First-principles data

1. SrAg$_{6}$Sn$_{2}$ (P4/mmm, no. 123): BEEF-vdW density of states within about 0.4 eV of the Fermi energy 0.305 states/eV per atom
2. Y$_{5}$ZrN$_{6}$ (C2/m, no. 12), O$_{\mathrm{N}}$ (site 1 of 2), 1 in 18: rVV10 (remark: doubtful: it includes the strain energy of another functional's geometry) substitution energy -2.70 eV
3. MgZnO$_{2}$ (Pmm2, no. 25), Ag$_{\mathrm{Zn}}$ (site 2 of 3), 1 in 8: r2SCAN net spin magnetisation per cell 1 μ_B, maximum local spin moment 0.296 μ_B
4. Nb$_{2}$W$_{2}$S$_{5}$Se$_{3}$ (P1, no. 1), Br$_{\mathrm{Se}}$ (site 1 of 3), 1 in 6: r²SCAN+rVV10 density of states within about 0.4 eV of the Fermi energy 0.382 states/eV per atom
5. La4Sc (I4/mmm): PET-OMat-S (machine-learned potential) G$_{VRH}$ 14.90 GPa, Young's modulus (Voigt–Reuss–Hill average) 37.33 GPa, elastic stiffness constant C$_{11}$ 45.83 GPa, elastic stiffness constant C$_{12}$ 9.68 GPa, elastic stiffness constant C$_{13}$ 20.02 GPa, elastic stiffness constant C$_{33}$ 35.78 GPa
6. Cr2B (I4/mcm): LDA (remark: doubtful: it includes the strain energy of another functional's geometry) formation energy -0.40 eV atom⁻¹
7. Hf5ZrS2Se10 (P1): HSE06+D3 theoretical band gap 1.23 eV
8. BaPd2Bi3 (R-3m): r2SCAN density of states within about 0.4 eV of the Fermi energy 0.364 states/eV per atom